DFT results

DFT-PBEsol run on ordered ZnS0.5Se0.5 (P-4m2, #115) finished: elastic constant C33 = 103.4 GPa, elastic constant C44 = 36.55 GPa, Poisson's ratio (Hill average) = 0.349, longitudinal speed of sound in a polycrystal = 4.866 km/s, transverse speed of sound in a polycrystal = 2.341 km/s, elastic Debye temperature = 285.2 K
DFT-PBE run on mercury thiogallate (HgGa2S4) (I-4, #82), in the unit cell of HgGa2Se4 finished: elastic constant C33 = 43.28 GPa, elastic constant C44 = 24.62 GPa, Poisson's ratio (Hill average) = 0.171, longitudinal speed of sound in a polycrystal = 3.410 km/s, transverse speed of sound in a polycrystal = 2.148 km/s, elastic Debye temperature = 234.2 K
PBE+D3(BJ) run on CdI2-type hafnium diselenide finished: elastic constant C33 = 46.48 GPa, elastic constant C44 = 14.43 GPa, Poisson's ratio (Hill average) = 0.204
DFT-PBEsol run on Y2InN3 (P-3m1, #164) finished: elastic constant C33 = 311.7 GPa, elastic constant C44 = 81.24 GPa, Poisson's ratio (Hill average) = 0.265, longitudinal speed of sound in a polycrystal = 6.654 km/s, transverse speed of sound in a polycrystal = 3.760 km/s, elastic Debye temperature = 520.5 K
DFT (LDA) run on gallium nitride (GaN) (P-6m2, #187) (remark: doubtful: it relaxed to a cell whose proportions differ from the given one's by over 8%) finished: elastic constant C33 = 45.34 GPa, elastic constant C44 = 24.18 GPa
revPBE run on Ge3C (P-4m2) finished: elastic constant C33 = 154.6 GPa, elastic constant C44 = 72.25 GPa, Poisson's ratio (Hill average) = 0.215, Vickers hardness (empirical estimate) = 8.644 GPa, longitudinal speed of sound in a polycrystal = 5.500 km/s, transverse speed of sound in a polycrystal = 3.314 km/s
DFT-PBEsol run on ordered InGa0.5Al0.5O3 (P-6m2, #187) finished: elastic constant C33 = 298.2 GPa, elastic constant C44 = 101.9 GPa, Poisson's ratio (Hill average) = 0.311, longitudinal speed of sound in a polycrystal = 6.960 km/s, transverse speed of sound in a polycrystal = 3.645 km/s, elastic Debye temperature = 541.6 K
PBE+D3(BJ)-ATM run on Ba2SnZrO6 (P4/mmm, #123) finished: elastic constant C33 = 289.3 GPa, elastic constant C44 = 87.92 GPa